Simulation summary

formula & symmetry & case & method & remark & result \\
\hline
Ga_i in amorphous Ti$_{42}$Si$_{8}$N$_{50}$ & - & inserted into the largest voids, then relaxed, average over sites & RPBE on r2SCAN geometries & not checked against measurements; a learned potential made the glass; the glass settled further at some sites & solution energy (against bulk Ga) 0.63 eV \\
an extra Ir atom in hydrogenated amorphous carbon (a-C:H) with 36% H & - & charge -1, Fermi level at mid-gap, mean over cells' lowest sites & PBEsol on r2SCAN geometries & not checked against measurements; the glass is a bond-switching model; charge or spin leaves the guest in some cells & solution energy (against bulk Ir) 2.29 eV; solution energy (against a free Ir atom) -6.09 eV \\
tantalum nitride & P$\bar{6}$m2, No. 187 & interstitial In atom & optB86b-vdW on r2SCAN geometries & not checked against measurements; it pushes an atom of N off its site & solution energy (against bulk In) 15.07 eV \\
Rh_i in amorphous Hf$_{2}$Si$_{2}$O$_{5}$N$_{2}$ & - & q = +1, midgap Fermi level, mean over the most stable site in each supercell & HSE06 on r2SCAN geometries & not checked against measurements; a learned potential made the glass & solution energy (against a free Rh atom) -2.85 eV \\
Y_i in amorphous Ta$_{3}$N$_{5}$ & - & q = +3, midgap Fermi level, mean over the most stable site in each supercell & HSE06 on r2SCAN geometries & not checked against measurements; a learned potential made the glass & solution energy (against a free Y atom) -10.51 eV \\
Mo$_{3}$Al & Pm$\bar{3}$n, No. 223 & Mg replacing Al & optB86b-vdW on r2SCAN geometries & not checked against measurements & solution energy (against bulk Mg and bulk Al) 1.78 eV \\
Ru_i in amorphous TeO$_{2}$ & - & q = -1, midgap Fermi level, mean over the most stable site in each supercell & PBEsol on r2SCAN geometries & not checked against measurements; a learned potential made the glass & solution energy (against bulk Ru) 2.01 eV; solution energy (against a free Ru atom) -5.76 eV \\
niobium trialuminide & I4/mmm, No. 139 & Si replacing Nb & RPBE on r2SCAN geometries & not checked against measurements & solution energy (against bulk Si and bulk Nb) 3.76 eV \\
Ir_i in amorphous Si$_{4}$O$_{5}$N$_{2}$ & - & q = +3, midgap Fermi level, mean over the most stable site in each supercell & HSE06 on r2SCAN geometries & not checked against measurements; a learned potential made the glass & solution energy (against a free Ir atom) 2.10 eV \\
Ti2AlC & P63/mmc & Ni on Ti's site & DFT (r2SCAN) & not checked against measurements & solution energy (against bulk Ni and bulk Ti) 2.68 eV \\
hafnium nitride & Fm$\bar{3}$m, No. 225 & La replacing Hf & optB86b-vdW on r2SCAN geometries & not checked against measurements & solution energy (against bulk La and bulk Hf) 1.97 eV \\
tungsten mononitride & Pm$\bar{3}$m, No. 221 & Ca replacing W, chemical potentials bounded by the elemental phases or spontaneous vacancy formation, competing compounds not considered & RPBE on r2SCAN geometries & not checked against measurements & solution energy (W-rich, Ca from bulk Ca) 2.57 eV; solution energy (N-rich, Ca from bulk Ca) 2.09 eV \\